Simulation summary

1. film of 4H-CdBr2(0001) [4H polytype] on tetragonal PdSe(100): r2SCAN+rVV10 with HSE06 band edges valence band discontinuity ΔE_v (positive if higher in CdBr2) -1.96 eV, conduction band discontinuity ΔE_c (positive if higher in CdBr2) 1.02 eV
2. P63/mmc Cd(0001) on R-3m NaErS2(0001): r2SCAN+rVV10 shortest nearest-neighbour distance across the interface 2.85 angstrom, interface dipole barrier 1.97 eV
3. film of tetragonal Bi2OS2(001) on cubic BaO(100): r2SCAN+rVV10 with HSE06 band edges valence band discontinuity ΔE_v (positive if higher in Bi2OS2) 0.235 eV, conduction band discontinuity ΔE_c (positive if higher in Bi2OS2) -2.05 eV
4. ordered Mg0.5Zn0.5S (space group Pna2_1, orthorhombic): HSE06 computed E_g 4.03 eV
5. hexagonal AuSn(10-11)/bcc W(100): r2SCAN+rVV10 W_sep 3.87 J m⁻², shortest nearest-neighbour distance across the interface 2.79 angstrom, ΔΦ (AuSn relative to W) -0.0410 eV
6. MoTeS/BiOI van der Waals heterostructure: HSE06 with r2SCAN's spin-orbit shift computed bandgap of BiOI 2.01 eV, computed bandgap of MoTeS 1.49 eV
7. Fm-3m K2Te(111) on R-3c Cr2O3(0001): r2SCAN+rVV10 with HSE06 band edges valence band discontinuity ΔE_v (positive if higher in K2Te) 2.60 eV, conduction band discontinuity ΔE_c (positive if higher in K2Te) 0.840 eV
8. film of cubic Na2Se(111) on hexagonal CdS(0001)A: r2SCAN+rVV10 with HSE06 band edges valence band discontinuity ΔE_v (positive if higher in Na2Se) -0.376 eV, conduction band discontinuity ΔE_c (positive if higher in Na2Se) 0.379 eV
9. CaF2-type nickel disilicide: r²SCAN formation enthalpy -0.35 eV/atom; vs lab value: formation enthalpy = -0.321 eV/atom (298 K)
10. body-centered tetragonal In(101)/cubic Fe3O4(111): r2SCAN+rVV10 W_sep 1.30 J m⁻², shortest nearest-neighbour distance across the interface 2.23 angstrom, ΔΦ (In relative to Fe3O4) -1.25 eV
11. trigonal CaI2(0001)/rhombohedral RbLaO2(0001): r2SCAN+rVV10 W_sep 0.163 J m⁻², shortest nearest-neighbour distance across the interface 3.76 angstrom, interface dipole barrier 1.21 eV
12. hexagonal La(0001)/cubic BaF2(111): r2SCAN+rVV10 shortest nearest-neighbour distance across the interface 2.55 angstrom, interface dipole barrier 1.74 eV
13. Hg0.25Zn0.1875Cd0.5625Se/Zn0.375Cd0.25Mg0.375S0.1875Se0.8125 interface grown on InP(001): HSE06 + spin-orbit coupling conduction band discontinuity ΔE_c (positive if higher in Zn0.375Cd0.25Mg0.375S0.1875Se0.8125) 0.942 eV, valence band discontinuity ΔE_v (positive if higher in Hg0.25Zn0.1875Cd0.5625Se) 0.511 eV, computed bandgap of Hg0.25Zn0.1875Cd0.5625Se 0.990 eV, computed bandgap of Zn0.375Cd0.25Mg0.375S0.1875Se0.8125 2.44 eV
14. cubic CoAl(110)/D03 Fe3Al(110): r2SCAN+rVV10 W_sep 5.17 J m⁻², shortest nearest-neighbour distance across the interface 2.45 angstrom, ΔΦ (CoAl relative to Fe3Al) 0.147 eV
15. tetragonal AgGaS2(110)/tetragonal ZnF2(110): r2SCAN+rVV10 W_sep 0.595 J m⁻², shortest nearest-neighbour distance across the interface 1.95 angstrom, interface dipole barrier -0.0724 eV
16. film of rhombohedral NaYS2(10-14) on cubic GaP(110): r2SCAN+rVV10 with HSE06 band edges valence band discontinuity ΔE_v (positive if higher in NaYS2) -1.24 eV, conduction band discontinuity ΔE_c (positive if higher in NaYS2) -0.270 eV
17. R-3m PdCoO2(01-12) on Im-3m Fe(110): r2SCAN+rVV10 W_sep 3.36 J m⁻², shortest nearest-neighbour distance across the interface 2.01 angstrom, ΔΦ (PdCoO2 relative to Fe) 0.0685 eV
18. film of cubic Li2AgSb(110) on cubic RuGe(110): r2SCAN+rVV10 with HSE06 band edges valence band discontinuity ΔE_v (positive if higher in Li2AgSb) 0.375 eV, conduction band discontinuity ΔE_c (positive if higher in Li2AgSb) 0.491 eV
19. P213 ZrOS(100) on F-43m AlAs(100), fit 2: r2SCAN+rVV10 with HSE06 band edges valence band discontinuity ΔE_v (positive if higher in ZrOS) -1.72 eV, conduction band discontinuity ΔE_c (positive if higher in ZrOS) -0.218 eV
20. Pm-3m LaPb3(110) on Pm-3m Ca3PN(110): r2SCAN+rVV10 shortest nearest-neighbour distance across the interface 2.34 angstrom, interface dipole barrier 2.27 eV
21. fcc Ag(100)/defect chalcopyrite ZnAl2Se4(001): r2SCAN+rVV10 (remark: this method failed a lab check: work of separation) W_sep 0.752 J m⁻²
22. W on InGaAs2(110): r2SCAN with HSE06 band edges (remark: this method failed a lab check: a barrier's change between two contacts on one III–V crystal; this method failed a lab check: a barrier's change between two nitrides or other such compounds on Si or Ge) Φ_Bn -0.205 eV, Φ_Bp 0.724 eV
23. film of γ-Sr2GeSe4(100) on orthorhombic Ta3N5(001), fit 2: r2SCAN+rVV10 with HSE06 band edges valence band discontinuity ΔE_v (positive if higher in Sr2GeSe4) -0.371 eV, conduction band discontinuity ΔE_c (positive if higher in Sr2GeSe4) 0.0271 eV
24. Bi2Te2S/PtSe2 van der Waals heterostructure: r2SCAN+rVV10 with HSE06 band edges conduction band discontinuity ΔE_c (positive if higher in Bi2Te2S) -0.786 eV
25. hexagonal C(0001)/tetragonal CoPt(100): r2SCAN+rVV10 W_sep 0.840 J m⁻², shortest nearest-neighbour distance across the interface 2.39 angstrom, ΔΦ (C relative to CoPt) -0.271 eV
26. fcc Pt(111)/hexagonal BN(0001): r2SCAN+rVV10 with HSE06 band edges (remark: this method failed a lab check: a barrier's change between two metals on one substrate) Φ_Bn 3.75 eV, Φ_Bp 1.77 eV
27. rutile IrO2(101)/TiO2(101) (P4_2/mnm): r2SCAN+rVV10 shortest nearest-neighbour distance across the interface 1.97 angstrom, interface dipole barrier -0.308 eV
28. cubic ScB12(110)/cubic LuNiSb(110): r2SCAN+rVV10 shortest nearest-neighbour distance across the interface 2.02 angstrom, interface dipole barrier 1.34 eV
29. Ti3NbC4 (space group Pm-3m): r²SCAN mass density 5.66 g/cc, formation energy with respect to competing phases 2 meV/atom, cohesive energy E_c 7.29 eV/atom, total density of states (TDOS) at E_F 0.23 per eV per atom
30. alpha-Ga4GeO8 (space group C2/m): HSE06 with spin-orbit coupling where it matters, over all directions m_e* 0.30 m₀
31. P63/mmc MoSe2(0001) on P63mc CdBr2(0001) [4H polytype]: r2SCAN+rVV10 with HSE06 band edges valence band discontinuity ΔE_v (positive if higher in MoSe2) 2.30 eV, conduction band discontinuity ΔE_c (positive if higher in MoSe2) -0.190 eV
32. fcc Al(111)/orthorhombic antiperovskite Ba3GeO(010): r2SCAN+rVV10 shortest nearest-neighbour distance across the interface 1.77 angstrom, interface dipole barrier 2.15 eV